Simulation summary

With rVV10, we obtain for Ti2SiSbTe2 (P-4m2) a lowest optical phonon at the zone centre (negative if imaginary) of 81.76 cm⁻¹.

With MACE-MPA-0 (machine-learned potential), we obtain for Ti5W (P6/mmm) a lowest optical phonon at the zone centre (negative if imaginary) of -62.98 cm⁻¹.

Calculations on KMoOsO6 (P312) with PET-OMat-S (machine-learned potential) yield a lowest optical phonon at the zone centre (negative if imaginary) of 73.08 cm⁻¹.

With r2SCAN meta-GGA, we obtain for CdGe2 (R-3m) a lowest optical phonon at the zone centre (negative if imaginary) of 45.39 cm⁻¹.

With PET-OMAD-S (machine-learned potential), we obtain for CaAsP2 (P-1) a lowest optical phonon at the zone centre (negative if imaginary) of 70.71 cm⁻¹.

With PET-OMAD-S (machine-learned potential), we obtain for TaRuCo2 (P4/mmm) (+2.4% strain along the [100] axis, no transverse cell relaxation) a lowest optical phonon at the zone centre (negative if imaginary) of 143.1 cm⁻¹.

Calculations on CoCuO4 (Cmmm) with MACE-MPA-0 (machine-learned potential) yield a lowest optical phonon at the zone centre (negative if imaginary) of 67.73 cm⁻¹.

Calculations on SnSiSSe3 (P2_1/m) with PET-OMAD-S+D3(BJ) (machine-learned potential) (remark: doubtful: it relaxed to a cell whose proportions differ from the given one's by over 8%) yield a lowest optical phonon at the zone centre (negative if imaginary) of 49.65 cm⁻¹.

Calculations on BaTiSe3 (P3m1) with DFT (PBEsol) yield a lowest optical phonon at the zone centre (negative if imaginary) of 77.95 cm⁻¹.

With PET-OMat-S (machine-learned potential), we obtain for MnFe3P4 (Pmm2) a lowest optical phonon at the zone centre (negative if imaginary) of -131.3 cm⁻¹.

Calculations on TaNbPt14 (P-1) with SevenNet-0 (machine-learned potential) yield a lowest optical phonon at the zone centre (negative if imaginary) of 46.82 cm⁻¹.

Calculations on NiVSb2 (P6_3/mmc) with DFT (PBEsol) yield a lowest optical phonon at the zone centre (negative if imaginary) of 78.53 cm⁻¹.

Calculations on Mg2CdBr6 (C2/m) with PET-OMat-S+D3(BJ) (machine-learned potential) yield a lowest optical phonon at the zone centre (negative if imaginary) of 41.77 cm⁻¹.

With PET-OMat-S (machine-learned potential), we obtain for TlIn4I5 (R-3m) a lowest optical phonon at the zone centre (negative if imaginary) of 19.76 cm⁻¹.

With PET-OMAD-S (machine-learned potential), we obtain for B5PAs2Sb2 (Imm2) a lowest optical phonon at the zone centre (negative if imaginary) of 90.29 cm⁻¹.

With MACE-MPA-0 (machine-learned potential), we obtain for BaCaZnBi2 (Cmc2_1) a lowest optical phonon at the zone centre (negative if imaginary) of 39.16 cm⁻¹.

With DFT (PBEsol), we obtain for PbGeAs2O8 (C2/m) a lowest optical phonon at the zone centre (negative if imaginary) of -36.48 cm⁻¹, a mean electronic relative permittivity of 4.050 and a long-wavelength refractive index (mean over directions) of 2.013.

Calculations on Mg6SnO8 (Fm-3m) with rigid-ion Morse (force field) yield a lowest optical phonon at the zone centre (negative if imaginary) of 136.6 cm⁻¹.

With DFT (PBEsol), we obtain for CaSi2 (P4_332) (in the SrSi2 lattice) a lowest optical phonon at the zone centre (negative if imaginary) of 50.96 cm⁻¹.

Calculations on Ta3V2Mo4 (P-3m1) with MACE-MPA-0 (machine-learned potential) yield a lowest optical phonon at the zone centre (negative if imaginary) of 99.45 cm⁻¹.

Calculations on Ca3Ag2Zn2P4 (P-3m1) with PET-OMat-S (machine-learned potential) yield a lowest optical phonon at the zone centre (negative if imaginary) of 54.94 cm⁻¹.

Calculations on Mg8Al (I4/mmm) with r2SCAN meta-GGA yield a lowest optical phonon at the zone centre (negative if imaginary) of 140.3 cm⁻¹.

Calculations on Mn2FeRh2CoAl2 (P-4m2) with DFT (PBEsol) yield a lowest optical phonon at the zone centre (negative if imaginary) of 123.0 cm⁻¹.

Calculations on C7H10N2O2 (P-1) with PET-MAD-S 1.6+D3(BJ) (machine-learned potential) yield a lowest optical phonon at the zone centre (negative if imaginary) of 53.71 cm⁻¹.

Calculations on AsCl3 (R-3) (pressurized to 2 GPa) with r²SCAN+D3(BJ) yield a lowest optical phonon at the zone centre (negative if imaginary) of 65.15 cm⁻¹.

Calculations on HfSnSe4 (P-3m1) (biaxially strained by +2% in the (0001) plane) with optB88-vdW yield a lowest optical phonon at the zone centre (negative if imaginary) of 17.23 cm⁻¹.

With PET-MAD-S 1.6+D3(BJ) (machine-learned potential), we obtain for AlNbF8 (Amm2) a lowest optical phonon at the zone centre (negative if imaginary) of -33.54 cm⁻¹.

With SevenNet-0 (machine-learned potential), we obtain for LuSiO (R-3m) a lowest optical phonon at the zone centre (negative if imaginary) of 84.21 cm⁻¹.

With PET-OMat-S (machine-learned potential), we obtain for TaGeBi (P4/nmm) a lowest optical phonon at the zone centre (negative if imaginary) of 78.59 cm⁻¹.

Calculations on ScPdGa (P63/mmc) with r2SCAN meta-GGA yield a lowest optical phonon at the zone centre (negative if imaginary) of 68.38 cm⁻¹.

With PET-OMAD-S (machine-learned potential), we obtain for SnZnSe2 (P4/mmm) a lowest optical phonon at the zone centre (negative if imaginary) of -53.26 cm⁻¹.

As measured, Cs2PtC6N6 (phase not stated) has a refractive index of 1.597 (single crystal, middle principal value). Calculations on Cs2PtC6N6 (P-31m) with DFT (PBEsol) yield a lowest optical phonon at the zone centre (negative if imaginary) of 10.34 cm⁻¹, a mean electronic relative permittivity of 2.239, a long-wavelength refractive index (mean over directions) of 1.496 and a birefringence (extraordinary less ordinary index) of 0.006.